With r2SCAN with a full core hole, we obtain for an O atom (neighbours Ga at 2.01 Å (which has 6 O), In at 2.14 Å (5 O), In at 2.19 Å (6 O)) in amorphous multicomponent oxide with In, Ga and Zn cations in a mole ratio of 4:1:1 (1 eV broadening applied, energies calibrated with the experimental ZnO peak, for defect-free quenched realization 5 after reorganising to a lower-energy structure) (remark: such values missed their lab check; a learned potential made the glass) an onset of the O K-edge absorption (where the cross-section reaches 0.25 Mb) of 530.91 eV, a centroid of the O K-edge absorption (over 528 to 548 eV) of 538.21 eV, a peak energy of the O K-edge absorption (1st of 5 peaks) of 532.7 eV, a peak energy of the O K-edge absorption (2nd of 5 peaks) of 534.4 eV, a peak energy of the O K-edge absorption (3rd of 5 peaks) of 536.3 eV and a peak energy of the O K-edge absorption (4th of 5 peaks) of 539.7 eV.

Calculations on an O atom (neighbours Ga at 1.86 Å (which has 4 O), Ga at 1.88 Å (5 O), In at 2.22 Å (6 O)) in amorphous InGaZnO4 (cooled at 270 K/ps) (defect-free, quenched sample 7, 1 eV broadening, energy scale calibrated to ZnO's measured peak) with r2SCAN with half a core hole (remark: such values missed their lab check; a learned potential made the glass) yield an onset of the O K-edge absorption (where the cross-section reaches 0.25 Mb) of 532.57 eV, a centroid of the O K-edge absorption (over 528 to 548 eV) of 538.85 eV, a peak energy of the O K-edge absorption (1st of 3 peaks) of 534.9 eV, a peak energy of the O K-edge absorption (2nd of 3 peaks) of 540.4 eV and a peak energy of the O K-edge absorption (3rd of 3 peaks) of 545.8 eV.

With r2SCAN with half a core hole, we obtain for an O atom (neighbours Ga at 1.89 Å (which has 4 O), Zn at 2.11 Å (5 O), In at 2.19 Å (6 O), In at 2.43 Å (5 O)) in amorphous In-Ga-Zn oxide (In:Ga:Zn = 2:3:1) (defect-free, quenched sample 5, 1 eV broadening, energy scale calibrated to ZnO's measured peak) (remark: such values missed their lab check; a learned potential made the glass) an onset of the O K-edge absorption (where the cross-section reaches 0.25 Mb) of 531.32 eV, a centroid of the O K-edge absorption (over 528 to 548 eV) of 538.62 eV, a peak energy of the O K-edge absorption (1st of 3 peaks) of 534.5 eV, a peak energy of the O K-edge absorption (2nd of 3 peaks) of 537.6 eV and a peak energy of the O K-edge absorption (3rd of 3 peaks) of 540.0 eV.

With r2SCAN with a full core hole, we obtain for an O atom (neighbours Zn at 1.96 Å (which has 4 O), Zn at 2.09 Å (4 O), Zn at 2.10 Å (4 O), In at 2.21 Å (5 O); 3.03 Å from the defect) at an O vacancy (charge +2; the missing O was bonded to 4 Zn; nearest metals Zn at 2.0 Å, Zn at 2.4 Å, Zn at 2.8 Å, Zn at 2.8 Å and Zn at 3.1 Å) in non-crystalline In-Zn oxide of metal composition In:Zn = 1:2 (spectral broadening 1 eV, measured ZnO peak used as the energy calibration standard) (remark: such values missed their lab check; a learned potential made the glass; includes a lasting rearrangement of the glass) an onset of the O K-edge absorption (where the cross-section reaches 0.25 Mb) of 531.60 eV, a centroid of the O K-edge absorption (over 528 to 548 eV) of 538.26 eV, a peak energy of the O K-edge absorption (1st of 4 peaks) of 533.6 eV, a peak energy of the O K-edge absorption (2nd of 4 peaks) of 537.1 eV, a peak energy of the O K-edge absorption (3rd of 4 peaks) of 542.7 eV and a peak energy of the O K-edge absorption (4th of 4 peaks) of 545.1 eV.

With r2SCAN with half a core hole, we obtain for an O atom (of a hydroxyl; neighbours Ga at 1.82 Å (which has 4 O), Ga at 1.97 Å (6 O); H at 0.979 Å; 0.98 Å from the defect) at interstitial H (charge +1; as a hydroxyl; nearest metals Ga at 2.3 Å, Ga at 2.4 Å, Ga at 2.5 Å, Ga at 2.5 Å and Ga at 3.1 Å) in non-crystalline Ga-Zn oxide of metal composition Ga:Zn = 5:1 (spectral broadening 1 eV, measured ZnO peak used as the energy calibration standard) (remark: such values missed their lab check; a learned potential made the glass) an onset of the O K-edge absorption (where the cross-section reaches 0.25 Mb) of 534.30 eV, a centroid of the O K-edge absorption (over 528 to 548 eV) of 540.92 eV, a peak energy of the O K-edge absorption (1st of 3 peaks) of 539.1 eV, a peak energy of the O K-edge absorption (2nd of 3 peaks) of 543.4 eV and a peak energy of the O K-edge absorption (3rd of 3 peaks) of 547.0 eV.

Calculations on an O atom (neighbours Ga at 1.88 Å (which has 4 O), Ga at 1.95 Å (5 O), In at 2.09 Å (5 O)) in amorphous In-Ga oxide (In:Ga = 1:1) (defect-free, quenched sample 5, 1 eV broadening, energy scale calibrated to ZnO's measured peak) with r2SCAN with a full core hole (remark: such values missed their lab check; a learned potential made the glass) yield an onset of the O K-edge absorption (where the cross-section reaches 0.25 Mb) of 532.24 eV, a centroid of the O K-edge absorption (over 528 to 548 eV) of 538.86 eV, a peak energy of the O K-edge absorption (1st of 3 peaks) of 534.2 eV, a peak energy of the O K-edge absorption (2nd of 3 peaks) of 538.3 eV and a peak energy of the O K-edge absorption (3rd of 3 peaks) of 540.6 eV.

With r2SCAN with a full core hole, we obtain for an O atom (neighbours Zn at 1.92 Å (which has 4 O), In at 2.07 Å (5 O), In at 2.10 Å (6 O), In at 2.42 Å (6 O); 1.86 Å from the defect) at an O vacancy (charge +2; the missing O was bonded to 3 In and 1 Zn; nearest metals Zn at 1.9 Å, In at 2.3 Å, In at 2.6 Å, In at 2.7 Å and In at 3.2 Å) in amorphous In-Zn oxide (In:Zn = 2:1) (1 eV broadening, energy scale calibrated to ZnO's measured peak) (remark: such values missed their lab check; a learned potential made the glass) an onset of the O K-edge absorption (where the cross-section reaches 0.25 Mb) of 531.94 eV, a centroid of the O K-edge absorption (over 528 to 548 eV) of 538.38 eV, a peak energy of the O K-edge absorption (1st of 3 peaks) of 533.7 eV, a peak energy of the O K-edge absorption (2nd of 3 peaks) of 537.5 eV and a peak energy of the O K-edge absorption (3rd of 3 peaks) of 544.3 eV.

With LAK with a full core hole on r2SCAN geometries, we obtain for an O atom (neighbours Zn at 1.83 Å (which has 4 O), Zn at 1.90 Å (4 O), In at 2.04 Å (5 O)) in amorphous In-Ga-Zn oxide (In:Ga:Zn = 1:1:2) (defect-free, quenched sample 6, 1 eV broadening, energy scale calibrated to ZnO's measured peak) (remark: such values missed their lab check; a learned potential made the glass) an onset of the O K-edge absorption (where the cross-section reaches 0.25 Mb) of 531.88 eV, a centroid of the O K-edge absorption (over 528 to 548 eV) of 538.16 eV, a peak energy of the O K-edge absorption (1st of 2 peaks) of 536.0 eV and a peak energy of the O K-edge absorption (2nd of 2 peaks) of 541.9 eV.

With r2SCAN with a full core hole, we obtain for an O atom (neighbours Ga at 1.83 Å (which has 4 O), Zn at 1.93 Å (4 O), Ga at 2.10 Å (5 O)) in non-crystalline Ga-Zn oxide of metal composition Ga:Zn = 2:1 (quenched structure 6, no defects, broadening of 1 eV, energy axis shifted so the ZnO peak matches experiment) (remark: such values missed their lab check; a learned potential made the glass) an onset of the O K-edge absorption (where the cross-section reaches 0.25 Mb) of 531.72 eV, a centroid of the O K-edge absorption (over 528 to 548 eV) of 538.72 eV, a peak energy of the O K-edge absorption (1st of 3 peaks) of 533.5 eV, a peak energy of the O K-edge absorption (2nd of 3 peaks) of 538.9 eV and a peak energy of the O K-edge absorption (3rd of 3 peaks) of 544.2 eV.

Calculations on an O atom (neighbours Zn at 1.94 Å (which has 4 O), Zn at 1.95 Å (5 O), Zn at 1.96 Å (4 O), Zn at 2.04 Å (4 O)) in non-crystalline In-Zn oxide of metal composition In:Zn = 1:3 (quenched structure 7, no defects, broadening of 1 eV, energy axis shifted so the ZnO peak matches experiment) with r2SCAN with half a core hole (remark: such values missed their lab check; a learned potential made the glass) yield an onset of the O K-edge absorption (where the cross-section reaches 0.25 Mb) of 531.90 eV, a centroid of the O K-edge absorption (over 528 to 548 eV) of 539.17 eV, a peak energy of the O K-edge absorption (1st of 4 peaks) of 534.3 eV, a peak energy of the O K-edge absorption (2nd of 4 peaks) of 538.5 eV, a peak energy of the O K-edge absorption (3rd of 4 peaks) of 541.1 eV and a peak energy of the O K-edge absorption (4th of 4 peaks) of 547.3 eV.

Calculations on an O atom (of a hydroxyl; neighbours Ga at 1.87 Å (which has 4 O), Ga at 1.98 Å (5 O); H at 0.983 Å; 0.98 Å from the defect) at interstitial H (charge +1; as a hydroxyl; nearest metals Ga at 2.4 Å, Ga at 2.5 Å, Ga at 2.8 Å, Ga at 3.0 Å and Ga at 3.1 Å) in glassy Ga₂O₃ (spectral broadening 1 eV, measured ZnO peak used as the energy calibration standard) with r2SCAN with a full core hole (remark: such values missed their lab check; a learned potential made the glass; includes a lasting rearrangement of the glass) yield an onset of the O K-edge absorption (where the cross-section reaches 0.25 Mb) of 533.82 eV, a centroid of the O K-edge absorption (over 528 to 548 eV) of 539.85 eV, a peak energy of the O K-edge absorption (1st of 3 peaks) of 538.3 eV, a peak energy of the O K-edge absorption (2nd of 3 peaks) of 540.5 eV and a peak energy of the O K-edge absorption (3rd of 3 peaks) of 544.3 eV.

Calculations on an O atom (neighbours Ga at 1.79 Å (which has 4 O), Ga at 1.88 Å (5 O), Ga at 2.21 Å (5 O); 3.57 Å from the defect) at an O vacancy (charge +2; the missing O was bonded to 1 In, 2 Ga and 1 Zn; nearest metals In at 2.4 Å, Ga at 2.5 Å, Zn at 2.7 Å, Ga at 2.8 Å and Zn at 3.2 Å) in amorphous multicomponent oxide with In, Ga and Zn cations in a mole ratio of 1:4:1 (spectral broadening 1 eV, measured ZnO peak used as the energy calibration standard) with r2SCAN with a full core hole (remark: such values missed their lab check; a learned potential made the glass; includes a lasting rearrangement of the glass) yield an onset of the O K-edge absorption (where the cross-section reaches 0.25 Mb) of 531.92 eV, a centroid of the O K-edge absorption (over 528 to 548 eV) of 538.75 eV, a peak energy of the O K-edge absorption (1st of 3 peaks) of 534.1 eV, a peak energy of the O K-edge absorption (2nd of 3 peaks) of 538.5 eV and a peak energy of the O K-edge absorption (3rd of 3 peaks) of 542.5 eV.

Calculations on an O atom (neighbours Zn at 2.10 Å (which has 5 O), In at 2.19 Å (5 O), In at 2.21 Å (5 O), In at 2.48 Å (6 O), In at 2.53 Å (6 O)) in amorphous In-Ga-Zn oxide (In:Ga:Zn = 2:1:3) (defect-free, quenched sample 7, 1 eV broadening, energy scale calibrated to ZnO's measured peak) with LAK with a full core hole on r2SCAN geometries (remark: such values missed their lab check; a learned potential made the glass) yield an onset of the O K-edge absorption (where the cross-section reaches 0.25 Mb) of 531.63 eV, a centroid of the O K-edge absorption (over 528 to 548 eV) of 537.79 eV and a peak energy of the O K-edge absorption (the only peak) of 533.2 eV.

With r2SCAN with half a core hole, we obtain for an O atom (neighbours Ga at 1.89 Å (which has 3 O), Zn at 1.98 Å (4 O), In at 2.09 Å (5 O); 2.6 Å from the defect) at an O vacancy (charge 0; the missing O was bonded to 2 In and 1 Ga; nearest metals Ga at 1.6 Å, In at 1.7 Å, In at 2.2 Å, Zn at 3.8 Å and In at 3.9 Å) in amorphous multicomponent oxide with In, Ga and Zn cations in a mole ratio of 2:1:1 (spectral broadening 1 eV, measured ZnO peak used as the energy calibration standard) (remark: such values missed their lab check; a learned potential made the glass) an onset of the O K-edge absorption (where the cross-section reaches 0.25 Mb) of 530.68 eV, a centroid of the O K-edge absorption (over 528 to 548 eV) of 538.49 eV, a peak energy of the O K-edge absorption (1st of 4 peaks) of 533.3 eV, a peak energy of the O K-edge absorption (2nd of 4 peaks) of 535.5 eV, a peak energy of the O K-edge absorption (3rd of 4 peaks) of 537.7 eV and a peak energy of the O K-edge absorption (4th of 4 peaks) of 540.9 eV.

With LAK with a full core hole on r2SCAN geometries, we obtain for an O atom (neighbours In at 2.06 Å (which has 5 O), In at 2.10 Å (5 O), In at 2.15 Å (6 O)) in non-crystalline In-Zn oxide of metal composition In:Zn = 5:1 (quenched structure 3, no defects, broadening of 1 eV, energy axis shifted so the ZnO peak matches experiment) (remark: such values missed their lab check; a learned potential made the glass) an onset of the O K-edge absorption (where the cross-section reaches 0.25 Mb) of 530.99 eV, a centroid of the O K-edge absorption (over 528 to 548 eV) of 538.17 eV, a peak energy of the O K-edge absorption (1st of 3 peaks) of 532.7 eV, a peak energy of the O K-edge absorption (2nd of 3 peaks) of 537.9 eV and a peak energy of the O K-edge absorption (3rd of 3 peaks) of 541.3 eV.

With LAK with a full core hole on r2SCAN geometries, we obtain for the O atom (of those within 4 Å) whose 1s level changes most at an O vacancy (charge 0) in non-crystalline In-Ga oxide of metal composition In:Ga = 3:1 (remark: such values missed their lab check; a learned potential made the glass; some sites may ionize in a larger cell; some sites aren't minima in HSE06; some sites include a lasting rearrangement of the glass) an onset of the O K-edge absorption (where the cross-section reaches 0.25 Mb, with 1 eV broadening, calibrated to ZnO's measured peak, mean over the 3 sites where it's bonded to 3 In and 1 Ga) of 531.67 eV, an onset of the O K-edge absorption (where the cross-section reaches 0.25 Mb, with 1 eV broadening, calibrated to ZnO's measured peak, mean over the 5 sites where it's bonded to 4 In) of 531.13 eV, an onset of the O K-edge absorption (where the cross-section reaches 0.25 Mb, with 1 eV broadening, calibrated to ZnO's measured peak, mean over the 3 sites where it's bonded to 1 In and 2 Ga) of 531.81 eV, a centroid of the O K-edge absorption (over 528 to 548 eV, with 1 eV broadening, calibrated to ZnO's measured peak, mean over 28 sites) of 538.31 eV and a centroid of the O K-edge absorption (over 528 to 548 eV, with 1 eV broadening, calibrated to ZnO's measured peak, lowest of 28 sites) of 537.62 eV.